Calculated properties

Formula & Space group & System & Functional & Remark & Result \\
\hline
V2Cl3Br3 & P-62m & Mn substituting for V, 1 in 6 & DFT (LDA) & - & DOS within ~0.4 eV of E_F 0.651 states/eV per atom; spin polarization near the Fermi level 79.19 %; net μ_spin per cell 13.8 μ_B; largest single-site spin moment (m_max) 4.027 μ_B \\
La2RuPt3As4 & P-4m2 & - & r2SCAN+D3(BJ) & - & DOS within ~0.4 eV of E_F 0.469 states/eV per atom \\
SmCoIn5 & #123 & neutral indium vacancy (12-fold site), 28-atom cell & SOGGA & not the ground state & DOS within ~0.4 eV of E_F 1.594 states/eV per atom; spin polarization near the Fermi level 66.18 %; net μ_spin per cell 22.91 μ_B; largest single-site spin moment (m_max) 5.417 μ_B \\
Ta3MoAs3P & #8 & - & rev-vdW-DF2 & - & DOS within ~0.4 eV of E_F 0.378 states/eV per atom \\
Ba2In7Al & #115 & neutral barium vacancy, 30-atom cell & DFT-PBEsol & - & DOS within ~0.4 eV of E_F 0.326 states/eV per atom \\
Ti2CuAl3 & P63/mmc & - & DFT-PBEsol & - & DOS within ~0.4 eV of E_F 0.819 states/eV per atom; spin polarization near the Fermi level -6.06 %; arithmetic mean of the Voigt and Reuss shear moduli 94.23 GPa; Young's modulus (Voigt–Reuss–Hill average) 226.2 GPa; elastic tensor component C11 255.0 GPa; elastic tensor component C12 53.56 GPa \\
RhNi7 & #225 & - & DFT-PBEsol & - & DOS within ~0.4 eV of E_F 1.528 states/eV per atom; spin polarization near the Fermi level -52.03 %; largest single-site spin moment (m_max) 0.790 μ_B \\
Ti2W5 & #166 & - & r2SCAN+SOC & - & DOS within ~0.4 eV of E_F 0.808 states/eV per atom \\
L21 NbRu2Al & - & chromium substituting for aluminum, 1 in 8 & hybrid DFT (HSE06) & - & DOS within ~0.4 eV of E_F 0.137 states/eV per atom; spin polarization near the Fermi level 79.04 %; net μ_spin per cell 3.003 μ_B; largest single-site spin moment (m_max) 3.236 μ_B \\
Pd6Au5Al & Immm & neutral Pd vacancy (next to 2 Al, 6 Au and 5 Pd), 24-atom cell & r2SCAN+SOC & - & DOS within ~0.4 eV of E_F 0.377 states/eV per atom \\
TaReS4 & #2 & chlorine substituting for sulfur (site 3 of 4), 1 in 24 & r2SCAN+D3(BJ) & - & DOS within ~0.4 eV of E_F 0.237 states/eV per atom \\
Ti2PBi & P63/mmc & Te substituting for P, 1 in 8 & HSEsol & - & DOS within ~0.4 eV of E_F 0.346 states/eV per atom \\
WRu2Ni & #123 & - & hybrid DFT (HSE06) & - & DOS within ~0.4 eV of E_F 0.387 states/eV per atom \\
Ca2HfIr3 & P63/mmc & - & DFT (r2SCAN) & - & DOS within ~0.4 eV of E_F 0.614 states/eV per atom \\
ScTa2Al4 & #139 & titanium substituting for tantalum, 1 in 8 & DFT-PBEsol & - & DOS within ~0.4 eV of E_F 0.526 states/eV per atom \\
A15 Nb3Al & #223 & - & WC & - & DOS within ~0.4 eV of E_F 1.272 states/eV per atom \\
HfTiMo2W2O18 & #107 & - & DFT-PBEsol & doubtful: two programs disagree under PBEsol & DOS within ~0.4 eV of E_F 0.492 states/eV per atom \\
Ta5W2CN6 & #156 & niobium substituting for tantalum (site 3 of 5), 20% Nb & r2SCAN+SOC & - & DOS within ~0.4 eV of E_F 0.285 states/eV per atom \\
CaRh2GeP & I4mm & neutral Ca vacancy, 25-atom cell & hybrid DFT (HSE06) & - & DOS within ~0.4 eV of E_F 0.305 states/eV per atom \\
anticotunnite Mg2Si & - & tin substituting for silicon, 1 in 16 & hybrid DFT (HSE06) & - & DOS within ~0.4 eV of E_F 0.145 states/eV per atom \\
YTi3Pd12 & #123 & neutral antisite palladium on the titanium sublattice (site 1 of 2), 32-atom cell & DFT (r2SCAN) & - & DOS within ~0.4 eV of E_F 0.552 states/eV per atom \\
HfZr2V2N5 & R-3m & neutral Hf vacancy, 40-atom cell & vdW-DF2 & - & DOS within ~0.4 eV of E_F 0.465 states/eV per atom; net μ_spin per cell 0.028 μ_B; largest single-site spin moment (m_max) 0.003 μ_B \\
Zr3Co2Cu3 & #157 & neutral carbon at an interstitial site, 24-atom cell & DFT-PBEsol & - & DOS within ~0.4 eV of E_F 0.733 states/eV per atom \\
Cu3Au3Ag2In6Sn2 & #42 & - & DFT-PBEsol & - & DOS within ~0.4 eV of E_F 0.302 states/eV per atom; energy of mixing ΔE_mix (reference states: Au3AgIn3Sn and Cu3AgIn3Sn, both in space group Pmm2) 12.9 meV/atom \\
Si6GeSn5 & #8 & antimony substituting for tin (site 3 of 5), 1 in 15 & DFT-PBEsol & - & DOS within ~0.4 eV of E_F 0.163 states/eV per atom \\
CeNi2Al3 & P6/mmm & - & hybrid DFT (HSE06) & - & DOS within ~0.4 eV of E_F 0.536 states/eV per atom \\
Ta13Nb3 & #38 & neutral tantalum vacancy (site 5 of 7), 32-atom cell & HISS & doubtful & DOS within ~0.4 eV of E_F 0.919 states/eV per atom \\
PtCu3Al & #160 & neutral platinum vacancy, 35-atom cell & HISS & - & DOS within ~0.4 eV of E_F 0.296 states/eV per atom \\
W3Cr & Fm-3m & - & DFT (LDA) & - & DOS within ~0.4 eV of E_F 0.644 states/eV per atom \\
Hf4NiSi & #124 & - & SG4 & - & DOS within ~0.4 eV of E_F 0.945 states/eV per atom \\
Ta5GaB2 & #69 & carbon substituting for boron, 1 in 8 & DFT-PBEsol & - & DOS within ~0.4 eV of E_F 0.441 states/eV per atom \\
Sc3O & #182 & neutral nitrogen at an interstitial site, 24-atom cell & HSE03 & - & DOS within ~0.4 eV of E_F 0.863 states/eV per atom \\